Q: What does r2SCAN+D4 give for MoW<sub>3</sub>Se<sub>4</sub>S<sub>4</sub> [No. 187]?
A: The magnetic moment is 0.0 μ_B/atom.

Q: What does r2SCAN meta-GGA give for Tl<sub>12</sub>PdLa<sub>4</sub> [No. 139]?
A: The magnetic moment is 0.0 μ_B/atom.

Q: What does rev-vdW-DF2 give for ZnSrN [No. 129]?
A: The magnetic moment is 0.0 μ_B/atom.

Task: estimate the r2SCAN meta-GGA result for KInI2 [P4/mmm].
Answer: magnetic moment 0.0 μ_B/atom

Task: estimate the r2SCAN+rVV10 result for Zr<sub>2</sub>NS<sub>2</sub>Cl [No. 164].
Answer: magnetic moment 0.0 μ_B/atom

Task: estimate the r2SCAN+D4 result for GaAs [P6222].
Answer: magnetic moment 0.0 μ_B/atom

Q: What does r2SCAN meta-GGA give for PdBeAs [P4/nmm]?
A: The magnetic moment is 0.0 μ_B/atom.

Task: estimate the r2SCAN+rVV10 result for WO<sub>2</sub>F [No. 123].
Answer: magnetic moment 0.0 μ_B/atom

Task: estimate the HSE06+D3 result for Ge<sub>2</sub>TeSe [No. 166].
Answer: magnetic moment 0.0 μ_B/atom

Q: What does r2SCAN+rVV10 give for Ag2ScGaF12 [P-1]?
A: The magnetic moment is 0.0 μ_B/atom.

Q: What does r2SCAN meta-GGA give for β-VAg<sub>3</sub>O<sub>4</sub>?
A: The magnetic moment is 0.0 μ_B/atom.

Q: What does r2SCAN meta-GGA give for Tl2I3Br [I4mm]?
A: The magnetic moment is 0.0 μ_B/atom.

Q: What does HSE06 hybrid DFT give for GaZn<sub>2</sub>CuTe<sub>4</sub> [No. 121]?
A: The magnetic moment is 0.0 μ_B/atom.

Q: What does r2SCAN meta-GGA give for Mg<sub>2</sub>CaAs<sub>2</sub> [No. 164]?
A: The magnetic moment is 0.0 μ_B/atom.

Q: What does r2SCAN+rVV10 give for Zn<sub>8</sub>Sc<sub>3</sub>Li [No. 47]?
A: The magnetic moment is 0.0 μ_B/atom.

Task: estimate the r2SCAN meta-GGA result for RuTcSc [No. 74].
Answer: magnetic moment 0.0 μ_B/atom

Q: What does r2SCAN+rVV10 give for Pd<sub>2</sub>Th<sub>2</sub>P [No. 139]?
A: The magnetic moment is 0.0 μ_B/atom.

Q: What does r2SCAN+rVV10 give for BeZnGe<sub>2</sub>N<sub>4</sub> [No. 31]?
A: The magnetic moment is 0.0 μ_B/atom.

Task: estimate the r2SCAN meta-GGA result for HfMg [No. 129].
Answer: magnetic moment 0.0 μ_B/atom

Q: What does r2SCAN+rVV10 give for BCl<sub>3</sub> [No. 176]?
A: The magnetic moment is 0.0 μ_B/atom.

Q: What does r2SCAN+rVV10 give for KSbCl<sub>6</sub> [No. 15]?
A: The magnetic moment is 0.0 μ_B/atom.

Task: estimate the r2SCAN+rVV10 result for Cs<sub>2</sub>TeF<sub>6</sub> [No. 225].
Answer: magnetic moment 0.0 μ_B/atom

Q: What does r2SCAN meta-GGA give for PbZrAs<sub>2</sub>O<sub>8</sub> [No. 12]?
A: The magnetic moment is 0.0 μ_B/atom.

Q: What does HSE06 hybrid DFT give for ilmenite-type PbCaO<sub>3</sub>?
A: The magnetic moment is 0.0 μ_B/atom.

Q: What does r2SCAN meta-GGA give for Mg3Pt4Sb4 [P-43m]?
A: The magnetic moment is 0.0 μ_B/atom.

Q: What does r2SCAN+rVV10 give for Hf3Cl10 [C2/m]?
A: The magnetic moment is 0.0 μ_B/atom.

Task: estimate the r2SCAN meta-GGA result for PbTiS3 [Pnma].
Answer: magnetic moment 0.0 μ_B/atom

Q: What does HSE06+D3 give for Sn<sub>4</sub>Cu<sub>3</sub>Te<sub>2</sub>I<sub>7</sub> [No. 156]?
A: The magnetic moment is 0.0 μ_B/atom.

Q: What does r2SCAN meta-GGA give for Ba<sub>4</sub>O<sub>3</sub>Te [No. 47]?
A: The magnetic moment is 0.0 μ_B/atom.

Task: estimate the r2SCAN meta-GGA result for MgNaF<sub>3</sub> [No. 127].
Answer: magnetic moment 0.0 μ_B/atom

Task: estimate the r2SCAN meta-GGA result for PtNiY<sub>2</sub>Ca<sub>6</sub> [No. 38].
Answer: magnetic moment 0.0 μ_B/atom

Task: estimate the DFT (PBEsol) result for Zr<sub>2</sub>MgS<sub>4</sub> [No. 10].
Answer: magnetic moment 0.0 μ_B/atom